Task: estimate the PBE0-D3(BJ) result for gaseous In(dmamp) (dmamp: 1-dimethylamino-2-methyl-2-propoxo).
Answer: total dipole moment 3.67 D, E(HOMO) -5.79 eV, theoretical ΔE_HOMO-LUMO 4.82 eV, zero-point vibrational energy (ZPVE) 522.3 kJ mol⁻¹, standard molar entropy S°_m(298 K) 445 J/(mol K) and harmonic IR peak position of the most intense band 2990 cm^-1

Task: estimate the ωB97M-V without VV10//ωB97X-D3(BJ) result for gaseous SnF(NH2)3 (name: triamidofluorotin).
Answer: total dipole moment 0.63 D

Q: What does PBE0-D3(BJ) give for gaseous Si(CH2tBu)(OMe)3?
A: The total dipole moment is 1.05 D, the E(HOMO) is -7.78 eV, the theoretical ΔE_HOMO-LUMO is 7.56 eV, the zero-point vibrational energy (ZPVE) is 732.3 kJ mol⁻¹, the standard molar entropy S°_m(298 K) is 556 J/(mol K) and the harmonic IR peak position of the most intense band is 1147 cm^-1.

Q: What does ωB97M-V without VV10//ωB97X-D3(BJ) give for gaseous AsS (name: arsenic monosulfide)?
A: The total dipole moment is 1.42 D.

Task: estimate the scalar-relativistic r2SCAN result for a free pair of neutral technetium and cesium atoms (lowest-energy state found, μ > 0 for Cs(δ+) polarity).
Answer: electric dipole moment at an internuclear distance of 0.35 Å -4.50 D, electric dipole moment at an internuclear distance of 0.4 Å -4.33 D, electric dipole moment at an internuclear distance of 0.45 Å -3.98 D, electric dipole moment at an internuclear distance of 0.5 Å -3.54 D, electric dipole moment at an internuclear distance of 0.6 Å 1.19 D and electric dipole moment at an internuclear distance of 0.7 Å -0.10 D

Q: What does scalar-relativistic r2SCAN give for a free pair of neutral carbon and magnesium atoms (lowest-energy state found, μ > 0 for Mg(δ+) polarity)?
A: The electric dipole moment at an internuclear distance of 1.3 Å is 3.40 D, the electric dipole moment at an internuclear distance of 1.4 Å is 1.35 D, the electric dipole moment at an internuclear distance of 1.5 Å is 1.58 D, the electric dipole moment at an internuclear distance of 1.6 Å is 1.85 D, the electric dipole moment at an internuclear distance of 1.8 Å is 2.41 D and the electric dipole moment at an internuclear distance of 2 Å is 2.99 D.

Task: estimate the rev-vdW-DF2 result for gaseous In(hfac)(Me)2 (from the crystal with space group I41/a, 8 formula units per primitive cell, an ordered model of a disordered crystal) (remark: a free molecule has an imaginary mode).
Answer: total dipole moment 2.93 D, mean In–O bond distance 2.250 Å and mean In–C bond distance 2.142 Å

Q: What does scalar-relativistic r2SCAN give for an isolated pair of neutral Rh and Tl atoms (lowest electronic state found, positive if the Tl end is positive)?
A: The electric dipole moment at an internuclear distance of 1.5 Å is 0.30 D, the electric dipole moment at an internuclear distance of 1.6 Å is 0.07 D, the electric dipole moment at an internuclear distance of 1.8 Å is -0.15 D, the electric dipole moment at an internuclear distance of 2 Å is -0.36 D, the electric dipole moment at an internuclear distance of 2.2 Å is 0.27 D and the electric dipole moment at an internuclear distance of 2.4 Å is 0.37 D.

Q: What does scalar-relativistic r2SCAN give for a free pair of neutral nitrogen and vanadium atoms (lowest-energy state found, μ > 0 for V(δ+) polarity)?
A: The electric dipole moment at an internuclear distance of 0.8 Å is -3.11 D, the electric dipole moment at an internuclear distance of 0.9 Å is -2.53 D, the electric dipole moment at an internuclear distance of 1 Å is -1.64 D, the electric dipole moment at an internuclear distance of 1.1 Å is -0.57 D, the electric dipole moment at an internuclear distance of 1.2 Å is 0.51 D and the electric dipole moment at an internuclear distance of 1.3 Å is 1.48 D.

Task: estimate the scalar-relativistic r2SCAN result for an isolated pair of neutral Ge and La atoms (lowest electronic state found, positive if the La end is positive).
Answer: electric dipole moment at an internuclear distance of 0.3 Å -0.14 D, electric dipole moment at an internuclear distance of 0.35 Å -0.76 D, electric dipole moment at an internuclear distance of 0.4 Å 0.54 D, electric dipole moment at an internuclear distance of 0.45 Å -1.09 D, electric dipole moment at an internuclear distance of 0.5 Å -2.03 D and electric dipole moment at an internuclear distance of 0.6 Å 2.48 D

Task: estimate the rev-vdW-DF2 result for gaseous CuC10H21N2O, the monomer of Cu2(C10H21N2O)2 (C10H21N2O has SMILES CC(C)N=C([N-]C(C)C)OC(C)C) (from the crystal with space group P21/c, 4 formula units per primitive cell, an ordered model of a disordered crystal).
Answer: total dipole moment 1.20 D

Task: estimate the ωB97M-V without VV10//ωB97X-D3(BJ) result for gaseous CHF=CF (name: 1,2-difluorovinyl radical).
Answer: total dipole moment 1.27 D

Task: estimate the rev-vdW-DF2 result for gaseous Mn(CO)5I (from the crystal with space group Cmcm, 2 formula units per primitive cell).
Answer: total dipole moment 1.92 D, lowest harmonic vibrational wavenumber 58 cm^-1, mean Mn–I bond distance 2.705 Å and mean Mn–C bond distance 1.841 Å

Q: What does ωB97X-D3(BJ) give for gaseous Mo((CH3)3CNH)Cl4?
A: The permanent dipole moment is 4.57 D.

Q: What does scalar-relativistic r2SCAN give for a free pair of neutral lithium and palladium atoms (lowest-energy state found, μ > 0 for Pd(δ+) polarity)?
A: The electric dipole moment at an internuclear distance of 0.35 Å is -0.35 D, the electric dipole moment at an internuclear distance of 0.4 Å is -0.35 D, the electric dipole moment at an internuclear distance of 0.45 Å is -0.39 D, the electric dipole moment at an internuclear distance of 0.5 Å is -0.45 D, the electric dipole moment at an internuclear distance of 0.6 Å is -0.70 D and the electric dipole moment at an internuclear distance of 0.7 Å is -1.25 D.

Q: What does scalar-relativistic r2SCAN give for a free pair of neutral iron and arsenic atoms (lowest-energy state found, μ > 0 for As(δ+) polarity)?
A: The electric dipole moment at an internuclear distance of 1.2 Å is 0.75 D, the electric dipole moment at an internuclear distance of 1.3 Å is 0.30 D, the electric dipole moment at an internuclear distance of 1.4 Å is -0.27 D, the electric dipole moment at an internuclear distance of 1.5 Å is -0.71 D, the electric dipole moment at an internuclear distance of 1.6 Å is -1.07 D and the electric dipole moment at an internuclear distance of 1.8 Å is -2.77 D.